Calculated properties

| Formula | Space group | Theory | Remark | Formation energy referenced to the I4/mcm phases of SrHfO₃ and SrTiO₃ [meV/atom] |
|---|---|---|---|---|
| ordered SrHf₀.₅Ti₀.₅O₃ | I4/m | SevenNet-0 (machine-learned potential) | doubtful: the cell and its end members may not have kept one structure | 8.221 |